Simulation summary

With isotropic Eliashberg theory in r²SCAN, we obtain for Ho3S4 in #65 a r2SCAN-based critical temperature within the isotropic Migdal–Eliashberg formalism of 0.0 K.

With isotropic Eliashberg theory in r²SCAN, we obtain for Th2Pt3Al5 in #36 a r2SCAN-based critical temperature within the isotropic Migdal–Eliashberg formalism of 0.0 K.

With isotropic Eliashberg theory in r²SCAN, we obtain for Zr2BeAs in #11 a r2SCAN-based critical temperature within the isotropic Migdal–Eliashberg formalism of 0.0 K.

With isotropic Eliashberg theory in r²SCAN, we obtain for DyHfB4 in #191 a r2SCAN-based critical temperature within the isotropic Migdal–Eliashberg formalism of 0.0 K.

With isotropic Eliashberg theory in r²SCAN, we obtain for Y3Ni6Ga2 in Im-3m a r2SCAN-based critical temperature within the isotropic Migdal–Eliashberg formalism of 0.3 K.

Calculations on Zr2CuSi4 in #63 with isotropic Eliashberg theory in r²SCAN yield a r2SCAN-based critical temperature within the isotropic Migdal–Eliashberg formalism of 0.0 K.

With isotropic Eliashberg theory in r²SCAN, we obtain for Tb5SbTe5 in C2/m a r2SCAN-based critical temperature within the isotropic Migdal–Eliashberg formalism of 0.0 K.

Calculations on La2NiSi in #38 with isotropic Eliashberg theory in r²SCAN yield a r2SCAN-based critical temperature within the isotropic Migdal–Eliashberg formalism of 9.0 K.

With isotropic Eliashberg theory in r²SCAN, we obtain for HfNb2C3 in #164 a r2SCAN-based critical temperature within the isotropic Migdal–Eliashberg formalism of 7.1 K.

With isotropic Eliashberg theory in r²SCAN, we obtain for ditantalum silicide in #140 a r2SCAN-based critical temperature within the isotropic Migdal–Eliashberg formalism of 0.3 K.

With isotropic Eliashberg theory in r²SCAN, we obtain for Sc5CO5 in #12 a r2SCAN-based critical temperature within the isotropic Migdal–Eliashberg formalism of 0.0 K.

With isotropic Eliashberg theory in r²SCAN, we obtain for rock-salt YSe in Fm-3m a r2SCAN-based critical temperature within the isotropic Migdal–Eliashberg formalism of 6.2 K. Experimentally, it has a superconducting temperature of 2.5 K (NaCl type).